Simulation summary

Calculations on Ga2Al4P3Sb3 (Pmm2) with TASK yield a hole mass (harmonic mean over directions) of 0.245 m_e.
With r²SCAN, we obtain for InGa3Al3As7 (R3m) (ε_biax = -2.25% in the (0001) plane, all other strains zero) a hole mass (harmonic mean over directions) of 0.270 m_e, an energy relative to the unstrained cell of 13.92 meV/atom and a mean in-plane stress, positive in tension of -4.417 GPa.
With r²SCAN, we obtain for Cd6S5Te (R3) (+1% strain along [1-100], no Poisson relaxation) a hole mass (harmonic mean over directions) of 0.437 m_e, an energy relative to the unstrained cell of 0.426 meV/atom and a uniaxial stress, positive in tension of 0.782 GPa.
With r2SCAN+D3(BJ), we obtain for C10H8N2S2 (P2_1/c) a hole mass (harmonic mean over directions) of 1.254 m_e.
Calculations on AgBC4PN3 (R3m) with GGA-PBEsol yield a hole mass (harmonic mean over directions) of 2.135 m_e.
With HSE, we obtain for HfZrO4 (Pm) (remark: doubtful) a hole mass (harmonic mean over directions) of 2.698 m_e.
With r²SCAN, we obtain for Sn5GeN8 (R-3m) a hole mass (harmonic mean over directions) of 0.808 m_e.
Calculations on BaBi2PdO5 (P4/mbm) with mTASK yield a hole mass (harmonic mean over directions) of 1.141 m_e and a median energy of the optical transitions of 5.801 eV.
Calculations on KBa2O6I (R-3) with revTPSS yield a hole mass (harmonic mean over directions) of 2.397 m_e and a median energy of the optical transitions of 9.613 eV.
With r2SCAN+D4, we obtain for LiSb3O4F2 (Amm2) (remark: doubtful) a hole mass (harmonic mean over directions) of 1.332 m_e.
With SCC-DFTB+LJ (tight binding), we obtain for C18H12N4 (P-1) (0.5 GPa) (remark: doubtful) a hole mass (harmonic mean over directions) of 3.225 m_e.
Calculations on Cu2CaGeTe4 (I-42m) with r²SCAN (remark: doubtful) yield a hole mass (harmonic mean over directions) of 0.480 m_e.